a-Ir₂₄Ta₃₆N₄₀ (amorphized by a melt-quench cycle) was studied in GGA-PBEsol (remark: its elements have begun to separate, so it may depend on the cell's size; a learned potential made the glass), where its density equals 14.3 g/cm³. monoclinic (P21/c) Hf0.5Zr0.5O2 with La on 6.25% of the cation sites, Y on 6.25% of the cation sites and compensating vacancies on 3.12% of the O sites (stress-free, one quasi-random Hf14Zr14La2Y2O62 cell) was studied in r2SCAN+rVV10, where its density equals 7.645 g/cm³ and its effective polar phonon frequency equals 324 cm-1. solid Os2(C5Me5)2H4 (crystal of discrete molecules packed in P2/c, 2 f.u. in the primitive cell) was studied in rev-vdW-DF2, where its density equals 2.209 g/cm³, its lattice constant along the unique axis equals 8.484 Å and its lowest optical phonon wavenumber at Γ equals 21 cm-1. amorphous Ta36Ti54N10 (melt-quenched) was studied in GGA-PBEsol (remark: a learned potential made the glass), where its density equals 9.56 g/cm³. Randomly distributed Ru_Al substitutional defects in Al₃Sc in Pm3̄m (16% of Al sites, equivalent to 12.0 per 100 total lattice sites) was studied in GGA-PBEsol, where its density equals 4.07 g/cm³ and its volume change from the perfect crystal with as many sites (uncertain by 0.5 points or more) equals -2.8 %. Within rev-vdW-DF2, solid Zn2(C7H14NS2)4 (C7H14NS2 has SMILES CCCCN(CC)C(=S)[S-]) (molecular crystal, space group Pbca, 4 formula units per primitive cell, an ordered model of a disordered crystal) is found to have a density of 1.410 g/cm³, a shortest lattice constant of 11.680 Å, a middle lattice constant of 14.173 Å and a longest lattice constant of 23.797 Å. Within GGA-PBEsol, randomly distributed F_Mo substitutional defects in Mo in Im3̄m (N_defects/N_sites = 3.0/100) (remark: many defects may have changed form on relaxing) is found to have a density of 10.3 g/cm³ and a volume change from the perfect crystal with as many sites (uncertain by 0.5 points or more) of -0.4 %. Within GGA-PBEsol, amorphous Ru72Ta18C10 (melt-quenched) (remark: a learned potential made the glass) is found to have a density of 13.0 g/cm³. a-Ti₄₈B₁₂N₄₀ (amorphized by a melt-quench cycle) was studied in GGA-PBEsol (remark: some light atoms bonded to each other; a learned potential made the glass), where its density equals 4.67 g/cm³. Within r2SCAN+rVV10, vacancy-compensated HfO₂:La (space group Pca21, 6.25 at.% La on a cation basis, 1.56% of O sites empty, dopants filling neighboring cation planes ⊥ c in turn) (relaxed lattice, Hf₃₀La₂O₆₃ simulation cell) is found to have a density of 10.234 g/cm³ and an effective polar phonon frequency of 297 cm-1. Within GGA-PBEsol, randomly located boron interstitial defects (B_i) in Al₂Cu in I4/mcm (N_defects/N_sites = 11.9/100) (remark: the interstitials may not be on their most stable site) is found to have a density of 4.36 g/cm³ and a volume change from the perfect crystal with as many sites (uncertain by 0.5 points or more) of 6.5 %. Within GGA-PBEsol, a-Ir₃₀Ta₄₅N₂₅ (amorphized by a melt-quench cycle) (remark: a learned potential made the glass) is found to have a density of 16.6 g/cm³. non-crystalline In-Ga-Sn oxide with In, Ga and Sn in a 4:1:1 molar ratio was studied in r2SCAN meta-GGA (remark: a learned potential made the glass; this method missed its lab check), where its density equals 6.61 g/cm³. monoclinic (P21/c) Hf0.5Zr0.5O2 with Mg on 3.12% of the cation sites, compensating vacancies on 1.56% of the O sites and uncompensated vacancies on 1.56% of the O sites (stress-free, one quasi-random Zr16Hf15MgO62 cell) was studied in r2SCAN+rVV10, where its density equals 7.738 g/cm³ and its effective polar phonon frequency equals 349 cm-1. Mg-Ta co-doped m-Hf₀.₅Zr₀.₅O₂ (P21/c), 3.12 cat% Mg and 6.25 cat% Ta (fully relaxed, single Zr₁₅Hf₁₄Ta₂MgO₆₄ SQS) was studied in r2SCAN+rVV10, where its density equals 7.964 g/cm³ and its effective polar phonon frequency equals 345 cm-1. solid Y(C10H10F7O2)3(bipy) (C10H10F7O2 has SMILES CC(C)(C)C(=O)C=C([O-])C(F)(F)C(F)(F)C(F)(F)F) (molecular crystal, space group P21/c, 4 formula units per primitive cell, hypothetical packing copied from the Dy analogue) was studied in rev-vdW-DF2, where its density equals 1.632 g/cm³ and its lattice constant along the unique axis equals 20.408 Å. Within GGA-PBEsol, amorphous Ti60C15N25 (melt-quenched) (remark: some light atoms bonded to each other; not fully relaxed; a learned potential made the glass) is found to have a density of 4.83 g/cm³. Within GGA-PBEsol, antisite disorder in Ru2Al3 in I4/mmm (long-range order parameter 0.75, where 1 is ordered and 0 random, begun with parallel moments) (remark: relaxed without spin) is found to have a density of 6.84 g/cm³ and a volume change from the perfect crystal with as many sites (uncertain by 0.5 points or more) of 2.0 %. La-Mo co-doped m-HfO₂ (P21/c), 12.5 cat% La and 6.25 cat% Mo (fully relaxed, single Hf₂₆La₄Mo₂O₆₄ SQS) was studied in r2SCAN+rVV10 (remark: the monoclinic phase is strongly distorted), where its density equals 9.194 g/cm³ and its effective polar phonon frequency equals 256 cm-1.